Computed values

compound & symmetry & system & theory & V/N [Å3/atom] \\
\hline
Rh2InSn & P4/mmm & - & BEEF-vdW & 17.5 \\
monoclinic MoSSe & P2$_{1}$/m, no. 11 & - & rVV10 & 20.2 \\
B2 W$_{0.5}$Mo$_{0.5}$ & - & - & AM05 & 15.4 \\
tetragonal LaHg$_{3}$Al & I4mm, no. 107 & +1% biaxial strain parallel to (001) & r²SCAN+SOC & 24.0 \\